Calculated properties

Task: estimate the RPBE on rescaled rev-vdW-DF2 geometries result for Sn_Ti in TiSi<sub>2</sub>(131) (C54 phase, Si/Ti termination, site depth 4.6 Å) (c > b > a cell setting) (remark: the same calculation in rev-vdW-DF2 missed its lab check on pure metals).
Answer: E<sub>f</sub>(Sn_Ti) with μ_Sn from solid α-Sn and μ_Ti from solid Ti 4.07 eV

Task: estimate the rev-vdW-DF2 result for the step HCOOH* → HCO* + OH* on the (211) surface of iridium precovered with 1.6 (EtCp) per nm² (A = 1.82 nm²) (remark: not checked against measurements).
Answer: reaction energy at infinite separation of the adsorbed species -0.85 eV

Task: estimate the r2SCAN on HSE06 geometries result for a complex of an Al dopant on a Si site and an Al dopant on a Si site in sinoite (Si<sub>2</sub>N<sub>2</sub>O) (charge +1, spin 3/2, about C1 symmetry, nucleus: N with 2 Si at 1.77 to 1.78 Å and 1 Al at 1.89 Å, 2.91 Å from the atom with the most spin).
Answer: C<sub>Q</sub>(¹⁴N) 3.53 MHz and net unpaired spin inside the atomic Voronoi polyhedron 0.626 electrons

Q: What does r2SCAN+rVV10 give for a freestanding HfO<sub>2</sub> membrane with (010) faces and 6 cation layers, derived from the polar oIII polymorph (Pca2_1) (polar axis c, 2×1 cell, bare, doped with 2 La for Hf and 1 O vacancy per 53 Å² cell, dopants in the second cation layer at the face with the higher vacuum level before doping) (remark: not checked against measurements; the k-mesh can miss a band edge)?
A: The ionization potential, face with the higher vacuum level before doping is 7.71 eV, the E<sub>vac</sub> − E<sub>VBM</sub> at the face with the lower vacuum level before doping is 8.14 eV, the χ, face with the higher vacuum level pre-doping is 3.34 eV, the χ at the face whose vacuum level was lower before doping is 3.77 eV and the theoretical E<sub>g</sub> (counting any surface states) is 4.37 eV.

Task: estimate the ωB97M-V//ωB97X-D3(BJ) result for the gas-phase ligand exchange Ni(acac)2 + SiH3N(CH3)2 → Ni(N(CH3)2)(acac) + SiH3OC(CH3)(CHC(CH3)(O)) (acac: acetylacetonate).
Answer: κ<sub>Eck</sub> at 100 °C for the highest-lying TS 1, κ<sub>Eck</sub> at 200 °C for the highest-lying TS 1, κ<sub>Eck</sub> at 300 °C for the highest-lying TS 1 and κ<sub>Eck</sub> at 400 °C for the highest-lying TS 1

Task: estimate the r2SCAN+rVV10 result for the band of the Hf-O stretch of OH bonded to Hf (one mode per cell) at the reacting site before the step O-H* + TiCl4 → O-TiCl3* + HCl on hydroxylated monoclinic HfO2(-111), with 2.3 terminal OH and 2.3 bridging OH per nm² (1.3 nm² cell) (remark: not checked against measurements; less sure, as it couples to atoms that were held).
Answer: out-of-plane IR intensity per cell 27 km/mol

Task: estimate the optB88-vdW on rev-vdW-DF2 geometries result for an ordered monolayer of the thiol C7H8S (R-SH → RS* + ½ H2, R = benzyl) on pristine Mo(110) (coverage 4.77 molecules nm⁻², 2 per surface cell) (remark: this kind of calculation missed its lab check; such changes were mostly too negative; noisy by about 0.05 eV).
Answer: ΔWF upon coating -1.60 eV

Q: What does PBEsol ΔSCF on r2SCAN geometries give for a Ta atom (bonded to 4 N at 2.10 to 2.28 Å and 1 O at 2.16 Å; 2.3 Å from the defect's centre; in the electrode's outer plane) at an N vacancy (0.3 Å outside the electrode's outer plane) in a stack of amorphous HfO<sub>2</sub> film with TaN(001) top and bottom electrodes and 4.8 × 10¹⁴ cm⁻² of extra oxygen (remark: atoms' shifts narrowly missed their lab check; one small model of the interface; the stack has a lower, rebuilt form; includes a wider rearrangement of the stack; atoms move off their sites)?
A: The Ta 4f binding energy shift with respect to the same atom without the defect is -0.59 eV, the initial-state contribution to the Ta 4f core-level shift relative to the same atom without the defect is -0.60 eV and the final-state relaxation contribution to the Ta 4f BE shift vs. the same atom with no defect is 0.01 eV.

Q: What does HSE give for a complex of a N dopant on an O site and a vacant O site in cubic Y<sub>2</sub>O<sub>3</sub> (charge 0, spin 1/2, about C1 symmetry, nucleus: O with 4 Y at 2.18 to 2.35 Å, 6.21 Å from the atom with the most spin)?
A: The principal component of A(¹⁷O) with the smallest absolute value is -7.85 MHz, the ¹⁷O A-tensor eigenvalue of intermediate magnitude is -7.87 MHz, the oxygen-17 hyperfine interaction tensor eigenvalue farthest from zero is -12.1 MHz and the core-polarization contribution to the ¹⁷O isotropic hyperfine coupling constant is 0.95 MHz.

Q: What does DD-r2SCAN give for a vanadium dopant on a Ti site in antiferrodistortive TiSrO<sub>3</sub> (spin-polarized, total moment 1 μB at charge state 0 and 2 μB at charge state -1) (remark: depends on the cell's size; may include a distortion of the host itself; such values missed their lab check)?
A: The E<sub>opt</sub> (vertical), electron photoionization to the conduction band from charge -1 is 2.15 eV, the vertical emission energy for radiative capture of a hole by the defect in charge state -1 is 1.60 eV and the E<sub>opt</sub> (vertical), hole photoionization to the valence band from charge 0 is 3.73 eV.

Q: What does r2SCAN+rVV10 on rev-vdW-DF2 geometries give for an ordered monolayer of the sulfonic acid C4H10O3S (R-SO3H → RSO3* + ½ H2, R = butyl) on pristine Al(111) (coverage 3.63 molecules nm⁻², 1 per surface cell) (remark: not checked against measurements)?
A: The work function of the bare surface is 4.17 eV.

Task: estimate the PBEsol on r2SCAN geometries result for Co diffusing interstitially in hexagonal HfB<sub>2</sub> (P6/mmm) (remark: not checked against measurements; may not be converged with the cell's size).
Answer: formation energy of the highest transition state for Co migration, referenced to bulk Co 8.18 eV

Q: What does CCSD(T)//ωB97X-D3(BJ) give for the gas-phase dissociative ionization e⁻ + ScCl3(NCMe) → ScCl2(NCMe)⁺ + Cl + 2 e⁻ (NCMe: acetonitrile) (remark: not checked against measurements)?
A: The thermochemical threshold E<sub>th</sub>(0 K) is 11.14 eV.

Task: estimate the binary-encounter-Bethe (BEB) theory on G0W0 levels//ωB97X-D3(BJ) result for gaseous Sc(NH2)(OiPr)2 (name: amidodiisopropoxoscandium) (remark: not checked against measurements).
Answer: 10 eV total electron ionisation (EI) cross-section 0.160 Å², 12 eV total electron ionisation (EI) cross-section 1.22 Å², 15 eV total electron ionisation (EI) cross-section 3.97 Å², 20 eV total electron ionisation (EI) cross-section 10.2 Å², 30 eV total electron ionisation (EI) cross-section 19.0 Å² and 50 eV total electron ionisation (EI) cross-section 26.4 Å²

Task: estimate the GGA-PBEsol result for one Pd adatom at the A step of Ti(0001), the step with a square microfacet (remark: the same calculation in r2SCAN+rVV10 missed its lab check on barriers).
Answer: activation energy for adatom hopping on the upper terrace 0.234 eV, E<sub>a</sub> for hopping along the step foot 0.246 eV, step-descent barrier by hopping, from the upper step edge 1.240 eV and ES barrier for descent by hopping, E<sub>saddle</sub>(step) − E<sub>saddle</sub>(terrace) 1.092 eV

Q: What does r²SCAN give for an O atom (neighbours In at 2.08 Å (which has 5 O), Zn at 2.17 Å (4 O), In at 2.17 Å (5 O), In at 2.23 Å (6 O); 2.51 Å from the defect) at an O vacancy (charge 0; the missing O was bonded to 1 In, 1 Ga and 2 Zn; nearest metals Ga at 1.5 Å, Zn at 1.7 Å, Zn at 2.1 Å, In at 2.4 Å and Zn at 3.4 Å) in a-InGaZnO (In:Ga:Zn = 4:2:3) (remark: such values missed their lab check; a learned potential made the glass; the sign means little, as η is near 1)?
A: The ¹⁷O C_Q is -2.15 MHz and the quadrupole asymmetry parameter η is 1.

Task: estimate the HSE result for a V_N carrying 2 extra F atoms near the Al<sub>2</sub>SiO<sub>5</sub>/GaN(0001) heterointerface (at a depth of 1.5 Å in GaN, measured from interface 1 between its Ga face (0001) and Al<sub>2</sub>SiO<sub>5</sub>) (remark: one site in one model).
Answer: net magnetic moment (spin only) in charge state +1 0.00 Bohr magnetons

Q: What does HSE give for Ta3B4 (Immm) (remark: not checked against measurements)?
A: The areal ballistic conductance for transport normal to the (001) plane is 0.603 ×10¹⁵ S/m², the areal ballistic conductance for transport normal to the (100) plane is 0.796 ×10¹⁵ S/m², the areal ballistic conductance for transport normal to the (010) plane is 0.700 ×10¹⁵ S/m², the areal ballistic conductance for transport normal to the (110) plane is 0.714 ×10¹⁵ S/m², the areal ballistic conductance for transport normal to the (101) plane is 0.789 ×10¹⁵ S/m² and the areal ballistic conductance for transport normal to the (011) plane is 0.695 ×10¹⁵ S/m².

Q: What does LAK on r2SCAN geometries give for 4H-SiC (P63mc) with S on 2.78% of the C sites (1.3×10²¹ cm⁻³) (periodic array of neutral dopants, site beside 4 Si (hexagonal), at the undoped r2SCAN lattice, site symmetry m, no spin-orbit coupling) (remark: not checked against measurements; another form is close in energy, and other methods may prefer it; one dopant per cell can't show mixed charge states)?
A: The host-band free-carrier density normalised to the dopant density is 0.00.

Task: estimate the harmonic transition-state theory on RPBE//rev-vdW-DF2 result for the SiH<sub>3</sub>–H bond-breaking step SiH<sub>4</sub>* → SiH<sub>3</sub>* + H* on Si-terminated CoSi<sub>2</sub>(111) with 3.4 acac nm⁻² preadsorbed (1.49 nm² cell, acac: acetylacetonate) (remark: the layer has a lower arrangement that the search missed; the surface itself rearranges; counts from the reactant's rearranged layer; the top may be too high, as its layer is in a higher form than the reactant's).
Answer: log10 of the reactive sticking probability at 300 °C, assuming no blocking by the layer -21.0

Task: estimate the r2SCAN-D4//ωB97X-D3(BJ) result for the gas-phase ligand transfer Pt(CH<sub>3</sub>)<sub>2</sub>(1,5-cod) + SiH<sub>2</sub>I<sub>2</sub> → Pt(CH<sub>3</sub>)(1,5-cod)I + SiH<sub>2</sub>ICH<sub>3</sub> (cod: 1,5-cyclooctadiene) (remark: not checked against measurements; part of the path wasn't followed, so the barrier may be higher).
Answer: ΔH<sub>TS</sub> (298 K, singlet, step 1 of 2, vs. separated reactants) 83.0 kJ/mol

Q: What does RPBE//rev-vdW-DF2 give for CoCl<sub>2</sub> adsorbed on (100)-oriented, Co/Si-terminated CoSi after prior adsorption of 8.5 Cl atoms per nm² (A = 1.17 nm²) (remark: the same calculation in rev-vdW-DF2 missed its lab check on clean surfaces; the surface itself rearranges; the layer rearranges into a higher form than its reference, and a lower one may exist; an adsorbed state may be short-lived)?
A: The chemisorption or physisorption energy (negative if bound) is 1.01 eV and the change in E<sub>ads</sub> with respect to the pristine surface (positive = less strongly bound) is 3.62 eV.

Task: estimate the DFT-LDA result for a perovskite superlattice with BaTiO<sub>3</sub> and BaSnO<sub>3</sub> layered parallel to the (001) plane (2 and 2 cation planes in turn, stress-free, space group Amm2, pseudocubic axes a ≤ b) (remark: the same calculation in PBEsol on the r2SCAN+rVV10 structure missed its lab check; its symmetry isn't settled).
Answer: electronic contribution to the permittivity along a 5.13, ε<sub>∞</sub> along b 5.13 and optical permittivity ε<sub>∞</sub> along c 5.27

Task: estimate the r²SCAN result for missing oxygen atom in amorphous In-Ga oxide with an In-to-Ga atomic ratio of 1:2 (180-atom model no. 4) (remark: a learned potential made the glass; not checked against measurements; the RPA puts such levels lower in energy).
Answer: (+2/0) charge transition level below the conduction band minimum, between the most stable site of each charge state -0.46 eV